Bi3GaO6 (space group P21/c)
functional: DSH
computed widest band gap in the vicinity of the Fermi level: 3.450 eV
computed energy gap between occupied and unoccupied states: 3.450 eV

Ca2SnSe4 (space group Cmmm, No. 65), neutral V_Se center (4-fold site), supercell of 28 atoms
functional: HSE06
remark: doubtful
computed widest band gap in the vicinity of the Fermi level: 0.907 eV

cubic calcium difluoride, K_Ca center, doped with 12.5% potassium
functional: HSE06
remark: doubtful: the cells may be in different spin or electronic states, so their differences needn't come from the stated change
computed widest band gap in the vicinity of the Fermi level: 9.315 eV
expt.: undoped CaF2 (Fm-3m): band gap = 12.0 eV (298 K)

MnBi2S4 (space group I41/amd)
functional: DD-RSH-CAM
computed widest band gap in the vicinity of the Fermi level: 1.932 eV
computed energy gap between occupied and unoccupied states: 1.932 eV
maximum local spin moment: 4.470 Bohr magnetons

CaP2N4 (space group Cc, No. 9), Sb_P center (site 2 of 2), sublattice concentration 1/8
functional: DD-RSH-CAM
computed widest band gap in the vicinity of the Fermi level: 4.860 eV
computed energy gap between occupied and unoccupied states: 4.860 eV

AcHgO6I (space group P312, No. 149), neutral Ac_i center, supercell of 27 atoms
functional: HSE06
computed widest band gap in the vicinity of the Fermi level: 1.780 eV
computed energy gap between occupied and unoccupied states: 0.000 eV

lutetium digermanate (space group C2/m, No. 12), neutral V_Lu center, supercell of 33 atoms
functional: PBEsol
computed widest band gap in the vicinity of the Fermi level: 3.216 eV
computed energy gap between occupied and unoccupied states: 0.000 eV

Y6ScGaN8 (space group R-3m, No. 166), neutral V_Y center (site 2 of 3), supercell of 48 atoms
functional: HSEsol
remark: doubtful: the moment doesn't fit the electron count, so bands are partly filled on this k-mesh
computed widest band gap in the vicinity of the Fermi level: 1.125 eV
computed energy gap between occupied and unoccupied states: 0.000 eV
cell spin magnetic moment: 2.333 Bohr magnetons
maximum local spin moment: 0.285 Bohr magnetons